Computed values

Within rev-vdW-DF2, Al(CH3)2 adsorbed on Al/Sc-terminated Al3Sc(111) precovered with 2.5 (MeCp) per nm² (periodic surface cell of 2.03 square nanometres) (remark: this method missed its lab check on clean surfaces; the surface itself rearranges; may include a further rebuilding of the surface; the clean surface's cell may differ in width) is found to have a coverage-induced change in adsorption energy from the clean surface (positive if weaker) of 0.47 eV.

Within r²SCAN+rVV10, an Ta-terminated TaN(111) / Hf$_{0.5}$Zr$_{0.5}$O$_2$ (001) (monoclinic, space group P21/c) / Ta-terminated TaN(111) capacitor with shorted electrodes (8 cation planes thick, ordered alloy, clamped to the polar phase's lattice, twofold axis a along the polar phase's long axis, rock-salt TaN strained to fit the film, abrupt single-domain model, at the wider of its two interfaces) (remark: not checked against measurements; the film reconstructed here) is found to have a surface density of contacts between the film's Zr and the electrode's Ta of 13.9 per nm², a shortest Zr(film)–Ta(electrode) distance of 2.90 Å and a mean interfacial bond length between film Zr and electrode Ta of 3.40 Å.